Relaxed structures from a DFT study of SiHCl3 adsorbed on Si-terminated PtSi(011) (axes b < a < c) precovered with 6.3 Cl per nm²

They can include metastable forms and reference structures, such as a clean host or a free molecule. Learned potentials proposed many of the starting structures, and made any amorphous part.

A slab (Cl13HPt48Si49), relaxed in rev-vdW-DF2 with the first 48 atoms held:
111
Lattice="13.2958 0 0 -5.9615 11.8844 0 0 0 27.5" pbc="T T F"
Si 6.135 1.099 6
Si 12.101 1.52 6
Si 1.321 4.07 6
Si 7.286 4.491 6
Si -3.494 7.041 6
Si 2.472 7.462 6
Si 4.988 10.012 6
Si -2.342 10.433 6
Pt 3.877 0.831 6.859
Pt 8.06 2.352 6.859
Pt -0.938 3.802 6.859
Pt 3.245 5.323 6.859
Pt 7.544 6.773 6.859
Pt -1.569 8.294 6.859
Pt 2.729 9.744 6.859
Pt 6.912 11.265 6.859
Pt 10.164 0.376 7.21
Pt 1.167 1.826 7.21
Pt 5.35 3.347 7.21
Pt 9.648 4.797 7.21
Pt 0.535 6.318 7.21
Pt 4.834 7.768 7.21
Pt -4.279 9.289 7.21
Pt 0.019 10.739 7.21
Si 7.906 0.108 8.069
Si 10.422 2.658 8.069
Si 3.091 3.079 8.069
Si 5.607 5.629 8.069
Si -1.723 6.051 8.069
Si 0.793 8.601 8.069
Si 6.758 9.022 8.069
Si -4.021 11.572 8.069
Si 4.608 0.151 9.099
Si 7.124 2.701 9.099
Si -0.206 3.122 9.099
Si 2.31 5.672 9.099
Si 8.275 6.093 9.099
Si -2.505 8.643 9.099
Si 3.461 9.065 9.099
Si 5.977 11.615 9.099
Pt 0.567 0.984 9.958
Pt 4.866 2.433 9.958
Pt 9.049 3.955 9.958
Pt 0.051 5.405 9.958
Pt 4.234 6.926 9.958
Pt 8.533 8.376 9.958
Pt -0.58 9.897 9.958
Pt 3.719 11.347 9.958
Pt 6.949 0.471 10.262
Pt 11.162 1.955 10.296
Pt 2.13 3.438 10.297
Pt 6.367 4.925 10.268
Pt -2.691 6.411 10.274
Pt 1.556 7.917 10.284
Pt 5.809 9.383 10.277
Pt -3.276 10.884 10.264
Si 2.847 1.292 11.106
Si 8.922 1.639 11.101
Si -1.964 4.272 11.08
Si 4.123 4.625 11.086
Si 6.531 7.233 11.089
Si -0.691 7.591 11.08
Si 1.737 10.216 11.134
Si 7.775 10.586 11.118
Si -0.459 1.221 12.225
Si -1.647 10.091 12.236
Si 4.406 10.526 12.231
Si 5.532 1.636 12.264
Si 8.02 4.193 12.303
Si 0.723 4.614 12.279
Si 3.218 7.187 12.291
Si 9.196 7.502 12.283
Pt -3.98 9.787 12.891
Pt 0.316 11.235 12.896
Pt 5.673 3.95 13.05
Pt 10.503 0.907 13.107
Pt 1.508 2.387 13.12
Pt 10.033 5.335 13.072
Pt 0.895 6.928 13.074
Pt 5.221 8.356 13.052
Pt 3.596 0.47 13.167
Pt 7.853 1.934 13.164
Pt -1.22 3.397 13.155
Pt 3.008 4.889 13.168
Pt 7.228 6.365 13.192
Pt -1.79 7.812 13.166
Pt 2.471 9.39 13.277
Pt 6.725 10.883 13.267
Si 3.779 2.742 14.111
Si 9.822 3.09 14.108
Si -0.995 5.689 14.116
Si 4.951 6.124 14.106
Si 7.471 8.698 14.107
Si 0.175 9.092 14.098
Si 0.877 0.504 14.497
Si 3.165 11.373 14.512
Cl 7.539 0.583 15.524
Cl -3.411 11.466 15.535
Cl -0.182 1.203 16.146
Cl 4.208 2.585 16.128
Cl -0.608 5.412 16.121
Cl 4.45 6.385 16.091
Cl 7.87 8.461 16.122
Cl -0.327 9.333 16.091
Cl 9.618 3.262 16.151
Cl 4.205 10.692 16.177
H 7.288 5.408 16.774
Si 7.521 5.362 18.23
Cl 9.456 5.893 18.634
Cl 7.162 3.464 18.909
Cl 6.272 6.664 19.194

A slab (Cl13HPt48Si49), relaxed in rev-vdW-DF2 with the first 48 atoms held:
111
Lattice="13.2958 0 0 -5.9615 11.8844 0 0 0 27.5" pbc="T T F"
Si 6.135 1.099 6
Si 12.101 1.52 6
Si 1.321 4.07 6
Si 7.286 4.491 6
Si -3.494 7.041 6
Si 2.472 7.462 6
Si 4.988 10.012 6
Si -2.342 10.433 6
Pt 3.877 0.831 6.859
Pt 8.06 2.352 6.859
Pt -0.938 3.802 6.859
Pt 3.245 5.323 6.859
Pt 7.544 6.773 6.859
Pt -1.569 8.294 6.859
Pt 2.729 9.744 6.859
Pt 6.912 11.265 6.859
Pt 10.164 0.376 7.21
Pt 1.167 1.826 7.21
Pt 5.35 3.347 7.21
Pt 9.648 4.797 7.21
Pt 0.535 6.318 7.21
Pt 4.834 7.768 7.21
Pt -4.279 9.289 7.21
Pt 0.019 10.739 7.21
Si 7.906 0.108 8.069
Si 10.422 2.658 8.069
Si 3.091 3.079 8.069
Si 5.607 5.629 8.069
Si -1.723 6.051 8.069
Si 0.793 8.601 8.069
Si 6.758 9.022 8.069
Si -4.021 11.572 8.069
Si 4.608 0.151 9.099
Si 7.124 2.701 9.099
Si -0.206 3.122 9.099
Si 2.31 5.672 9.099
Si 8.275 6.093 9.099
Si -2.505 8.643 9.099
Si 3.461 9.065 9.099
Si 5.977 11.615 9.099
Pt 0.567 0.984 9.958
Pt 4.866 2.433 9.958
Pt 9.049 3.955 9.958
Pt 0.051 5.405 9.958
Pt 4.234 6.926 9.958
Pt 8.533 8.376 9.958
Pt -0.58 9.897 9.958
Pt 3.719 11.347 9.958
Pt 6.949 0.47 10.265
Pt 11.162 1.955 10.301
Pt 2.129 3.438 10.296
Pt 6.366 4.924 10.264
Pt -2.69 6.41 10.27
Pt 1.558 7.917 10.283
Pt 5.808 9.385 10.279
Pt -3.277 10.885 10.264
Si 2.848 1.291 11.107
Si 8.924 1.637 11.103
Si -1.964 4.271 11.083
Si 4.122 4.626 11.086
Si 6.529 7.234 11.083
Si -0.69 7.592 11.075
Si 1.738 10.216 11.134
Si 7.774 10.587 11.122
Si -0.466 1.22 12.227
Si -1.647 10.091 12.236
Si 4.411 10.533 12.234
Si 5.533 1.632 12.264
Si 8.021 4.19 12.299
Si 0.719 4.609 12.279
Si 3.224 7.189 12.292
Si 9.199 7.506 12.278
Pt -3.978 9.789 12.894
Pt 0.316 11.229 12.902
Pt 5.67 3.95 13.041
Pt 10.5 0.911 13.128
Pt 1.504 2.388 13.113
Pt 10.034 5.338 13.061
Pt 0.899 6.922 13.067
Pt 5.224 8.356 13.058
Pt 3.596 0.471 13.172
Pt 7.852 1.934 13.161
Pt -1.228 3.397 13.164
Pt 3.007 4.897 13.17
Pt 7.23 6.362 13.176
Pt -1.786 7.809 13.161
Pt 2.477 9.388 13.275
Pt 6.727 10.884 13.275
Si 3.77 2.748 14.099
Si 9.808 3.104 14.122
Si -0.995 5.688 14.113
Si 4.963 6.12 14.112
Si 7.475 8.694 14.107
Si 0.182 9.081 14.091
Si 0.879 0.508 14.5
Si 3.172 11.365 14.519
Cl 7.545 0.576 15.527
Cl -3.405 11.467 15.54
Cl 4.142 2.643 16.13
Cl 9.499 3.368 16.145
Cl -0.607 5.409 16.118
Cl 4.559 6.353 16.12
Cl 7.889 8.393 16.108
Cl -0.293 9.265 16.097
Cl -0.166 1.211 16.156
Cl 4.202 10.683 16.189
H -0.857 11.851 17.332
Si 5.207 0.292 18.765
Cl 6.483 1.873 19.011
Cl 3.356 0.785 19.479
Cl -0.032 10.552 19.774

A slab (Cl13HPt48Si49), relaxed in rev-vdW-DF2 with the first 48 atoms held:
111
Lattice="13.2958 0 0 -5.9615 11.8844 0 0 0 27.5" pbc="T T F"
Si 6.135 1.099 6
Si 12.101 1.52 6
Si 1.321 4.07 6
Si 7.286 4.491 6
Si -3.494 7.041 6
Si 2.472 7.462 6
Si 4.988 10.012 6
Si -2.342 10.433 6
Pt 3.877 0.831 6.859
Pt 8.06 2.352 6.859
Pt -0.938 3.802 6.859
Pt 3.245 5.323 6.859
Pt 7.544 6.773 6.859
Pt -1.569 8.294 6.859
Pt 2.729 9.744 6.859
Pt 6.912 11.265 6.859
Pt 10.164 0.376 7.21
Pt 1.167 1.826 7.21
Pt 5.35 3.347 7.21
Pt 9.648 4.797 7.21
Pt 0.535 6.318 7.21
Pt 4.834 7.768 7.21
Pt -4.279 9.289 7.21
Pt 0.019 10.739 7.21
Si 7.906 0.108 8.069
Si 10.422 2.658 8.069
Si 3.091 3.079 8.069
Si 5.607 5.629 8.069
Si -1.723 6.051 8.069
Si 0.793 8.601 8.069
Si 6.758 9.022 8.069
Si -4.021 11.572 8.069
Si 4.608 0.151 9.099
Si 7.124 2.701 9.099
Si -0.206 3.122 9.099
Si 2.31 5.672 9.099
Si 8.275 6.093 9.099
Si -2.505 8.643 9.099
Si 3.461 9.065 9.099
Si 5.977 11.615 9.099
Pt 0.567 0.984 9.958
Pt 4.866 2.433 9.958
Pt 9.049 3.955 9.958
Pt 0.051 5.405 9.958
Pt 4.234 6.926 9.958
Pt 8.533 8.376 9.958
Pt -0.58 9.897 9.958
Pt 3.719 11.347 9.958
Pt 6.951 0.47 10.262
Pt 11.162 1.955 10.3
Pt 2.129 3.44 10.299
Pt 6.365 4.924 10.263
Pt -2.69 6.41 10.268
Pt 1.558 7.916 10.286
Pt 5.807 9.386 10.279
Pt -3.277 10.885 10.264
Si 2.846 1.293 11.105
Si 8.924 1.636 11.102
Si -1.962 4.271 11.08
Si 4.12 4.627 11.089
Si 6.528 7.234 11.081
Si -0.689 7.592 11.076
Si 1.74 10.214 11.136
Si 7.774 10.588 11.122
Si -0.462 1.222 12.228
Si -1.646 10.093 12.234
Si 4.408 10.532 12.237
Si 5.531 1.631 12.262
Si 8.021 4.187 12.297
Si 0.724 4.613 12.282
Si 3.221 7.188 12.298
Si 9.199 7.508 12.275
Pt -3.98 9.79 12.893
Pt 0.319 11.235 12.893
Pt 5.672 3.946 13.038
Pt 10.501 0.912 13.124
Pt 1.506 2.39 13.121
Pt 10.034 5.339 13.054
Pt 0.897 6.926 13.078
Pt 5.223 8.354 13.059
Pt 3.592 0.469 13.166
Pt 7.852 1.93 13.161
Pt -1.226 3.398 13.16
Pt 3.011 4.895 13.179
Pt 7.233 6.361 13.17
Pt -1.788 7.813 13.159
Pt 2.474 9.39 13.285
Pt 6.726 10.886 13.275
Si 3.778 2.742 14.108
Si 9.808 3.105 14.115
Si -1 5.69 14.106
Si 4.971 6.116 14.108
Si 7.474 8.694 14.103
Si 0.175 9.093 14.095
Si 0.873 0.511 14.503
Si 3.167 11.372 14.519
Cl 7.542 0.573 15.536
Cl -3.418 11.462 15.537
Cl 4.195 2.575 16.128
Cl 9.508 3.372 16.14
Cl -0.633 5.414 16.113
Cl 4.604 6.329 16.122
Cl 7.887 8.388 16.105
Cl -0.362 9.338 16.079
Cl -0.17 1.227 16.157
Cl 4.225 10.705 16.183
Cl 2.449 8.258 18.329
Cl 2.084 4.942 18.547
Si 1.62 6.737 19.412
Cl -0.412 6.97 19.462
H 2.149 6.766 20.789

A slab (Cl13HPt48Si49), relaxed in rev-vdW-DF2 with the first 48 atoms held:
111
Lattice="13.2958 0 0 -5.9615 11.8844 0 0 0 27.5" pbc="T T F"
Si 6.135 1.099 6
Si 12.101 1.52 6
Si 1.321 4.07 6
Si 7.286 4.491 6
Si -3.494 7.041 6
Si 2.472 7.462 6
Si 4.988 10.012 6
Si -2.342 10.433 6
Pt 3.877 0.831 6.859
Pt 8.06 2.352 6.859
Pt -0.938 3.802 6.859
Pt 3.245 5.323 6.859
Pt 7.544 6.773 6.859
Pt -1.569 8.294 6.859
Pt 2.729 9.744 6.859
Pt 6.912 11.265 6.859
Pt 10.164 0.376 7.21
Pt 1.167 1.826 7.21
Pt 5.35 3.347 7.21
Pt 9.648 4.797 7.21
Pt 0.535 6.318 7.21
Pt 4.834 7.768 7.21
Pt -4.279 9.289 7.21
Pt 0.019 10.739 7.21
Si 7.906 0.108 8.069
Si 10.422 2.658 8.069
Si 3.091 3.079 8.069
Si 5.607 5.629 8.069
Si -1.723 6.051 8.069
Si 0.793 8.601 8.069
Si 6.758 9.022 8.069
Si -4.021 11.572 8.069
Si 4.608 0.151 9.099
Si 7.124 2.701 9.099
Si -0.206 3.122 9.099
Si 2.31 5.672 9.099
Si 8.275 6.093 9.099
Si -2.505 8.643 9.099
Si 3.461 9.065 9.099
Si 5.977 11.615 9.099
Pt 0.567 0.984 9.958
Pt 4.866 2.433 9.958
Pt 9.049 3.955 9.958
Pt 0.051 5.405 9.958
Pt 4.234 6.926 9.958
Pt 8.533 8.376 9.958
Pt -0.58 9.897 9.958
Pt 3.719 11.347 9.958
Pt 6.95 0.47 10.261
Pt 11.162 1.955 10.301
Pt 2.129 3.44 10.3
Pt 6.365 4.924 10.264
Pt -2.689 6.411 10.269
Pt 1.558 7.916 10.284
Pt 5.808 9.385 10.28
Pt -3.277 10.884 10.264
Si 2.846 1.292 11.104
Si 8.924 1.637 11.101
Si -1.962 4.271 11.082
Si 4.122 4.627 11.09
Si 6.528 7.234 11.083
Si -0.69 7.591 11.077
Si 1.74 10.215 11.133
Si 7.774 10.587 11.122
Si -0.463 1.22 12.228
Si -1.647 10.091 12.235
Si 4.408 10.531 12.235
Si 5.531 1.633 12.262
Si 8.021 4.19 12.298
Si 0.724 4.611 12.282
Si 3.221 7.185 12.296
Si 9.198 7.506 12.278
Pt -3.98 9.788 12.894
Pt 0.318 11.234 12.891
Pt 5.672 3.948 13.041
Pt 10.501 0.91 13.126
Pt 1.505 2.387 13.122
Pt 10.037 5.339 13.056
Pt 0.897 6.924 13.075
Pt 5.22 8.354 13.061
Pt 3.592 0.467 13.164
Pt 7.853 1.933 13.16
Pt -1.224 3.398 13.163
Pt 3.011 4.893 13.178
Pt 7.229 6.362 13.175
Pt -1.787 7.812 13.163
Pt 2.473 9.389 13.278
Pt 6.725 10.883 13.273
Si 3.778 2.739 14.108
Si 9.81 3.105 14.114
Si -0.996 5.689 14.113
Si 4.965 6.117 14.115
Si 7.473 8.693 14.106
Si 0.176 9.092 14.094
Si 0.875 0.505 14.502
Si 3.164 11.369 14.513
Cl 7.535 0.582 15.521
Cl -3.417 11.461 15.538
Cl 4.203 2.563 16.122
Cl 9.504 3.385 16.137
Cl -0.613 5.417 16.121
Cl 4.568 6.339 16.127
Cl 7.884 8.389 16.107
Cl -0.33 9.339 16.085
Cl -0.181 1.208 16.153
Cl 4.199 10.687 16.186
H 9.358 1.087 18.394
Cl 6.875 2.538 18.736
Cl 1.265 11.116 19.029
Si 8.164 1.035 19.258
Cl 8.719 1.27 21.211
